r2SCAN predicts that an ordered alloy with As substituting for 1 of 16 Si atoms in silicon [Fd$\bar{3}$m, No. 227] (neutral Si15As cell of symmetry F-43m, in shear on (111) along [11-2], other stresses relaxed) (remark: not checked against measurements; earlier instabilities weren't tested) has an ideal shear strength (first peak of the true stress) of 8.72 GPa, an engineering shear strain at the peak stress of 36.7 % and a change in the ideal shear strength from the pure host's of -7.8 %.
r2SCAN predicts that indium phosphide [F$\bar{4}$3m, No. 216] (in shear on (001) along [110], other stresses relaxed) (remark: this method missed its lab check) has an ideal shear strength (first peak of the true stress) of 10.0 GPa and a ratio of the ideal strength to the shear modulus of 0.219.
PBEsol predicts that gallium nitride [P6$_{3}$mc, No. 186] (wurtzite structure, in shear on (11-22) along [-1-123], other stresses relaxed) (remark: the same calculation in r2SCAN missed its lab check) has an ideal shear strength (first peak of the true stress) of 19.6 GPa.
HSE06 on r²SCAN geometries predicts that an ordered alloy with Sn on 1 of 8 Al sites in AlN [P63mc] (wurtzite structure, neutral Al7SnN8 cell of symmetry P3m1, in shear on (10-10) along [-12-10], other stresses relaxed) (remark: not checked against measurements; earlier instabilities weren't tested) has an ideal shear strength (estimated at r2SCAN's peak strain) of 17.4 GPa.
r2SCAN gives germanium [Fd$\bar{3}$m, No. 227] (in shear on (110) along [001], other stresses relaxed) (remark: this method missed its lab check) an ideal shear strength (first peak of the true stress) of 12.7 GPa and a ratio of the ideal strength to the shear modulus of 0.190.
PBEsol gives SiC [P63mc] (4H polytype, in shear on (11-20) along [0001], other stresses relaxed) (remark: the same calculation in r2SCAN missed its lab check; in r2SCAN an instability sets in before the peak; the crystal gives way abruptly) an ideal shear strength (first peak of the true stress) of 37.9 GPa.